First-principles data

ZrS2 (zirconium disulfide), sheet, biaxially strained in plane by +2% by HSE06@PBE => theoretical band gap 2.45 eV
tetragonal Pb2SnSe2Te in I4mm by PET-MAD-S 1.6 (machine-learned potential) => energy of formation -0.51 eV/atom
Pt3NiGe2Si2 in Pm by DFT-PBEsol => shortest distance from Pt to its first shell of neighbours 2.419 Å, longest distance from Pt to its first shell of neighbours 3.023 Å
trigonal Fe3Co4Ni2Si3 in P-3m1 by WC => theoretical band gap 0.00 eV
orthorhombic MgCdSn2O6 in Pmn21 by DFT-PBEsol => volume 11.6 Å³/atom
Mo3AlC2 MAX phase by DFT-PBEsol => energy of formation -0.11 eV/atom
cubic CdZnIn4O8 in F-43m by SevenNet-0 (machine-learned potential) => volume 13.9 Å³/atom
trigonal SnSbCl in P3m1 by rVV10 => volume 31.5 Å³/atom
tetragonal Ga4AsSb3 in P-4m2 by DFT-r2SCAN (remark: doubtful: the gap is so narrow that the bands may be crossed or inverted) => theoretical smallest direct gap 0.082 eV; vs measured: GaAs0.25Sb0.75 (alloy, F-43m): band gap 0.68 eV (polycrystal, 300 K, optical)
low quartz (silica) by HSE06@PBE => theoretical band gap 7.67 eV; vs measured: band gap 9.0 eV (quartz, approximate)
Ge2Au2Te5 in P-3m1, on the lattice of Ge2Sc2Te5 by DFT (LDA) => density of states within about 0.2 eV of the Fermi level 0.625 states/eV per atom
tetragonal ZrNbN2 in P4/mmm by DFT (LDA) => density of states within about 0.2 eV of the Fermi level 0.435 states/eV per atom
rhombohedral AgTlSe2 in R-3m by DFT-PBEsol => density 8.654 g/cm³, mean distance to the nearest neighbour 2.776 Å, lattice constant a 4.014 Å, lattice constant c 19.40 Å, shortest distance from Ag to another atom 2.723 Å
cubic KNaZn2F6 in Fm-3m, uniaxial strain ∥ [001]: +3% by LAK => mean electron mass 0.47 m_e
FeSbI in Pmn21 by DFT-HSE06 => theoretical smallest direct gap 1.241 eV
tetragonal ScNbMnCo in P4mm by PET-OMat-S (machine-learned potential) => elastic constant C44 41.54 GPa, Poisson's ratio (Hill average) 0.317, longitudinal speed of sound in a polycrystal 5.645 km/s, transverse speed of sound in a polycrystal 2.921 km/s, elastic Debye temperature 395.3 K
HfZr2TiSi4 in Pmm2, at 8 GPa by DFT (LDA) => theoretical band gap 0.00 eV
orthorhombic AgNiCu2Al4 in Pmmm, biaxially strained by +4.5% in the (001) plane, cell otherwise fixed by PET-OMat-S (machine-learned potential) => energy relative to the unstrained cell 40.49 meV/atom, mean in-plane stress, positive in tension 9.355 GPa
orthorhombic TiVSi4 in F222, ε_biax = -2.4% in the (100) plane by DFT-PBE => density of states within about 0.2 eV of the Fermi level 0.297 states/eV per atom, energy relative to the unstrained cell 20.49 meV/atom, mean in-plane stress, positive in tension -10.59 GPa
cubic CaOsS3 in Pm-3m by DFT-PBEsol => net moment 0.33 μB/atom
orthorhombic WMoNi5Ir in Amm2 by PET-OMat-S (machine-learned potential) (remark: without LO-TO splitting) => top optical phonon 255 cm-1
tetragonal Zn2Ge3Sn3O8 in P4mm by r2SCAN+rVV10 => theoretical band gap 0.96 eV
tetragonal Na2HgF4 in I4/mmm, P = 2 GPa by DFT-PBEsol => volume 16.9 Å³/atom
rhombohedral BiSbSe3 in R3m by HSEsol => theoretical band gap 0.34 eV